First-principles data

## La2YAl3O9 (space group Cmmm, No. 65), (001) plane strained biaxially by +2%
GGA-PBE results
electron band mass: 0.53 m_e

## ScGa3O6 (space group R3, No. 146)
GGA-PBEsol results
electron band mass: 0.32 m_e

## LiBiHfTiO6 (space group F-43m)
GGA-PBEsol results
remark: doubtful
electron band mass: 0.28 m_e

## MoSe2, two-dimensional crystal, in-plane uniaxial ε = +2.4%, ⊥ shortest lattice translation, other dimensions kept constant
LDA results
electron band mass: 0.51 m_e

## SnGeO2 (space group Cmc21)
LDA results
electron band mass: 0.44 m_e

## α-B6O, -1.5% [0001] uniaxial strain
GGA-PBEsol results
electron band mass: 0.34 m_e

## BaAl2TiO6 (space group P4/mmm, No. 123), using the SrAl2TiO6 cell parameters
GGA-PBEsol results
electron band mass: 0.88 m_e

## KNbO3 (space group Pm-3m)
WC results
electron band mass: 0.37 m_e

## YScO3 (space group P3m1, No. 156)
GGA-PBEsol results
electron band mass: 0.95 m_e

## La3FeO6 (space group P3m1)
GGA-PBE results
remark: doubtful
electron band mass: 6.29 m_e

## ZrSe2, two-dimensional crystal
PW91 results
electron band mass: 0.38 m_e

## In3P2As (space group Imm2, No. 44)
GGA-PBEsol results
remark: doubtful: the gap is so narrow that the bands may be inverted
electron band mass: 0.02 m_e

## PbZnO2 (space group P21/m)
rVV10 results
remark: doubtful
electron band mass: 0.44 m_e

## Pb6SeTe5 (space group P-3m1), +2% uniaxial strain along [11-20]
GGA-PBEsol results
remark: doubtful
electron band mass: 0.12 m_e

## SnSSe, two-dimensional crystal
GGA-PBEsol results
electron band mass: 0.33 m_e

## La2GeCl2 (space group R-3m, No. 166)
rev-vdW-DF2 results
electron band mass: 0.35 m_e